Computed values

| Compound | Symmetry | Case | Functional | Result |
|---|---|---|---|---|
| Zr2MoWSe8 | Pm | 1 + 1 superlattice | r2SCAN+D3(BJ) | average distance between Mo and its 6 nearest neighbours 2.563 angstrom; average distance between W and its 6 nearest neighbours 2.563 angstrom |
| TiTaRe2Mo2 | Imm2 | 1 + 1 superlattice | r²SCAN | average distance between Mo and its 6 nearest neighbours 2.592 angstrom |
| MoTaO4 | P2/m | - | r2SCAN+D3(BJ) | average distance between Mo and its 6 nearest neighbours 2.125 angstrom |